DFT results

Compound  Space group  Functional  Volumetric mass density [g/cm³]  Energy relative to the most stable decomposition products [meV/atom]  Atomization energy per atom [eV atom⁻¹]
cubic KRuO3  Pm-3m  r²SCAN+rVV10  5.39  28  4.65